Simulation summary

Task: estimate the r2SCAN on r2SCAN+rVV10 geometries result for a surface W atom (bonded to 10 W, and to N of the adsorbate; 0.1 Å above the adsorbate-free surface's top heavy atom; one of 2 alike) beside intact adsorbed N2 on clean W(110) surface (coverage 0.88 per nm²).
Answer: Q_Bader of W (ground state) 0.33 e and final-state partial charge on W from Bader analysis, including the charge of the core hole -0.24 e

Task: estimate the r²SCAN result for a W atom occupying a Ru lattice site (WRu) in TiRu (space group Pm-3m).
Answer: partial charge on tungsten from Bader analysis -1.11 e, magnetic moment on the W atom 0.0 Bohr magnetons, Ω_rel 2.8 Å³, nearest W–Ti separation 2.65 Å and nearest W–Ru separation 3.09 Å

Task: estimate the r²SCAN result for a Re atom occupying a W lattice site (ReW) in 2H-WSe2 (space group P6_3/mmc) (2H polytype, at the measured lattice, charge +1, atom: W with 6 Se at 2.52 to 2.53 Å, 3.3 Å from the defect).
Answer: QTAIM atomic charge of W in the ground state 1.11 e and W Bader charge variation ΔQ with respect to the perfect lattice 0.03 e

Task: estimate the r2SCAN+rVV10 result for a lone W atom on unsupported monolayer 1H-MoS2 with one S vacancy on the upper face, under 2% in-plane biaxial tension (where it lands from below).
Answer: atoms-in-molecules (AIM) charge on W 1.17 e, Hirshfeld spin moment of W 0.00 Bohr magnetons, total spin moment of the cell 0 Bohr magnetons, minimum W–Mo separation 2.19 Å and minimum W–S separation 2.29 Å

Q: What does r2SCAN on r2SCAN+rVV10 geometries give for a W atom (in F5W; bonded to 5 F, and to O of the surface) of the adsorbed product of the step O-H* + WF6 → O-WF5* + HF on hydroxylated α-Al2O3(0001), with 15.3 bridging OH per nm² (coverage 0.73 per nm²) (remark: the product may have lower forms; less sure, as electrons probably drifted into a level that the hole pulls down)?
A: The final-state partial charge on W from Bader analysis, including the charge of the core hole is 3.15 e and the core-hole-induced increase in the adsorbate's Bader electron count (overestimates CT) is 0.56.

Q: What does r²SCAN give for a C atom occupying a S lattice site adjacent to a C atom occupying a S lattice site (CS–CS) in 2H-WS2 (2H polytype, at the measured lattice, charge 0)?
A: The ⟨q_Bader⟩ over 3 W atoms at 1.8 Å from the defect centre is 1.54 e and the ⟨q_Bader⟩ over 11 S atoms at 3.5 Å from the defect centre is -0.70 e.

Q: What does r2SCAN on r2SCAN+rVV10 geometries give for a surface W atom (bonded to 6 O; 1.7 Å below the surface's top heavy atom; one of 4 alike) of bare monoclinic WO3(001)?
A: The Q_Bader of W (ground state) is 3.06 e.

Q: What does r²SCAN give for tungsten in place of an tantalum atom in amorphous Ir45Ta55 (mean over sites) (remark: a learned potential made the glass)?
A: The atoms-in-molecules (AIM) charge on W is 0.09 e, the Bader region volume of the W atom is 16.1 Å³, the local magnetic moment of W is 0.0 Bohr magnetons and the minimum interatomic distance to W is 2.65 Å.